Calculated properties

cubic LiYRhBi (F-43m, No. 216) | TM | atomic volume 18.8 Å³/atom
orthorhombic Ti2NbN3 (Immm, No. 71) | HSE06 | atomic volume 9.7 Å³/atom
monoclinic CaAsPN4 (Cc, No. 9) | r2SCAN | atomic volume 12.6 Å³/atom
tetragonal Mo5Cu (P4/mmm, No. 123) | LDA | atomic volume 14.5 Å³/atom